Ba₃ZnP₂O in P4/mmm was studied in SevenNet-l3i5 (machine-learned potential), where its lowest optical phonon at the zone centre (negative if imaginary) equals -117.9 cm⁻¹.
Within MACE-MPA-0 (machine-learned potential), Fe4CoGe2 in R-3m is found to have a lowest optical phonon at the zone centre (negative if imaginary) of 101.6 cm⁻¹.
C₁₀H₆S₂ in P1̄ (pressure: 4 GPa) was studied in rVV10, where its lowest optical phonon at the zone centre (negative if imaginary) equals 55.90 cm⁻¹.
Within PET-OMat-S (machine-learned potential), In2AlSbAs2 in Imm2 is found to have a lowest optical phonon at the zone centre (negative if imaginary) of 47.26 cm⁻¹.
ordered CuGaSeTe₀.₅S₀.₅ in P1 was studied in PET-OMAD-S (machine-learned potential), where its lowest optical phonon at the zone centre (negative if imaginary) equals 55.59 cm⁻¹.
Co₄Pt₅Cd in P4/mmm was studied in DFT (LDA), where its lowest optical phonon at the zone centre (negative if imaginary) equals 41.23 cm⁻¹.
C4H12I4N2 in P-1 was studied in DFT (r2SCAN), where its lowest optical phonon at the zone centre (negative if imaginary) equals 35.17 cm⁻¹, its mean electronic relative permittivity equals 4.012 and its long-wavelength refractive index (mean over directions) equals 2.003.
Ca2PdAu3Cd2 in P3m1 was studied in MACE-MPA-0 (machine-learned potential), where its lowest optical phonon at the zone centre (negative if imaginary) equals 39.03 cm⁻¹.
La₅Ag₄Cd in P4/mmm was studied in PET-OMAD-S (machine-learned potential), where its lowest optical phonon at the zone centre (negative if imaginary) equals 26.92 cm⁻¹.
Within SevenNet-0 (machine-learned potential), V₆CrRu in P4/mmm is found to have a lowest optical phonon at the zone centre (negative if imaginary) of -31.73 cm⁻¹.
Ta₂CrZn in P4/mmm was studied in MACE-MPA-0 (machine-learned potential), where its lowest optical phonon at the zone centre (negative if imaginary) equals 69.88 cm⁻¹.
TiWRu₃Co₃ in P4̄m2 was studied in MACE-MPA-0 (machine-learned potential), where its lowest optical phonon at the zone centre (negative if imaginary) equals 118.7 cm⁻¹.
Within EAM (force field), Fe6Pt5Ni in Immm is found to have a lowest optical phonon at the zone centre (negative if imaginary) of 63.96 cm⁻¹.
NaH₂I in P2₁/m was studied in rev-vdW-DF2, where its lowest optical phonon at the zone centre (negative if imaginary) equals -69.64 cm⁻¹.
Li2MnCl4 in I-4 was studied in PET-OMat-S (machine-learned potential), where its lowest optical phonon at the zone centre (negative if imaginary) equals 77.19 cm⁻¹.
TaNbFe in Fmmm was studied in DFT-PBEsol, where its lowest optical phonon at the zone centre (negative if imaginary) equals 90.86 cm⁻¹.
Within SevenNet-l3i5 (machine-learned potential), In₂CS in I4̄2d is found to have a lowest optical phonon at the zone centre (negative if imaginary) of 76.61 cm⁻¹.
ordered Rb₀.₂₅Li₀.₇₅GaH in Pm was studied in SevenNet-0 (machine-learned potential) (remark: doubtful: it relaxed to a cell whose proportions differ from the given one's by over 8%), where its lowest optical phonon at the zone centre (negative if imaginary) equals -160.2 cm⁻¹.
Within DFT (r2SCAN), MgZn₂O₃ in P3m1 is found to have a lowest optical phonon at the zone centre (negative if imaginary) of 57.27 cm⁻¹, a mean electronic relative permittivity of 3.719 and a long-wavelength refractive index (mean over directions) of 1.928.
CaSn2Te3 in P-3m1 was studied in DFT-PBEsol, where its lowest optical phonon at the zone centre (negative if imaginary) equals 54.91 cm⁻¹.
Within PET-MAD-S 1.6 (machine-learned potential), Ga₂Al₂N₃P in R3m is found to have a lowest optical phonon at the zone centre (negative if imaginary) of 87.88 cm⁻¹.
Within rev-vdW-DF2, CH₃Cl in P2₁/c (pressure: 4 GPa) is found to have a lowest optical phonon at the zone centre (negative if imaginary) of 64.66 cm⁻¹.
ordered ZnS₀.₅Se₀.₂₅Te₀.₂₅ in I4̄2m was studied in Stillinger-Weber (force field), where its lowest optical phonon at the zone centre (negative if imaginary) equals 117.9 cm⁻¹.
2H-Si₀.₅Ge₀.₅ was studied in DFT-PBEsol, where its lowest optical phonon at the zone centre (negative if imaginary) equals 67.34 cm⁻¹.
Within PET-OMat-S+D3(BJ) (machine-learned potential), Ba3As2Bi in P-62m is found to have a lowest optical phonon at the zone centre (negative if imaginary) of 16.32 cm⁻¹.
ordered IrSbTe₀.₂₅S₀.₇₅ in R3 was studied in DFT-PBEsol, where its lowest optical phonon at the zone centre (negative if imaginary) equals 95.00 cm⁻¹, its mean electronic relative permittivity equals 17.92, its onset of strong absorption (10 per μm) equals 1.650 eV, its reflectance at 589 nm equals 50.17 %, its refractive index at 589 nm equals 5.404 and its extinction coefficient at 589 nm equals 1.540.
Within SevenNet-l3i5 (machine-learned potential), HgInSbSe in R3m is found to have a lowest optical phonon at the zone centre (negative if imaginary) of 24.72 cm⁻¹.
Within DFT-PBEsol, Nb₂Rh in Fmmm is found to have a lowest optical phonon at the zone centre (negative if imaginary) of 105.1 cm⁻¹.
Within EAM (force field), ordered Ta₃W₀.₅Mo₀.₅ in I4/mmm is found to have a lowest optical phonon at the zone centre (negative if imaginary) of 94.57 cm⁻¹.
CoPt₇ in Fm3̄m was studied in HISS (remark: doubtful), where its lowest optical phonon at the zone centre (negative if imaginary) equals 85.98 cm⁻¹.
Within PET-MAD-S 1.6 (machine-learned potential), ZrIrPb in P6̄2m is found to have a lowest optical phonon at the zone centre (negative if imaginary) of 14.62 cm⁻¹.
Mg2NaAlSe4 in I-42m was studied in DFT (r2SCAN), where its lowest optical phonon at the zone centre (negative if imaginary) equals 71.32 cm⁻¹.